Formula  Symmetry  System  Theory  Result
TaSi2P4  P-3m1  -  r2SCAN+D4  shear modulus of elasticity 39 GPa; elastic modulus 93 GPa
TiTaReOs  R-3m  -  r2SCAN meta-GGA  ρ 16.27 g cm⁻³; formation energy ΔEcp relative to the most competing phases 29 meV/atom; atomization energy per atom 7.63 eV atom⁻¹; D(EF) 0.18 per eV per atom
NiGeO3  C2/c  -  HSE06 hybrid DFT  phonon mean free path at which the normalized cumulative κL reaches 0.5 (BTE with HSE06, T = 300 K) 74.3 nm; τ_4ph⁻¹/τ_tot⁻¹ for heat-carrying phonons at room temperature (HSE06, Boltzmann equation) 4.1 %
Fe14CoAl(010)  Cmmm, orthorhombic  -  r2SCAN meta-GGA  surface formation energy 2.50 J m⁻²
Sr2ZnF2  I4/mmm, tetragonal  -  r2SCAN meta-GGA  maximum magnetic moment on an individual atom 0.17 μ_B; magnetic polarization J 0.00 T; magnitude of the spin polarization at the Fermi level 0.00 %; energy by which FM order is favored over the best competing order -24 meV per magnetic atom
Ni5Ti3O12  R-3, rhombohedral  -  r2SCAN+U  shear modulus of elasticity 95 GPa; elastic modulus 246 GPa
Ti3Fe2Ga  Fd-3m, cubic  -  a learned potential, at 300 K with vibrations, on a structure that the potential relaxed and DFT didn't  MLIP atomic volume at room temperature with phonon contributions 14.43 Å3/atom
Cu2HgGeTeS3  Cm  (11-2) surface  r2SCAN+rVV10  surface formation energy 0.55 J m⁻²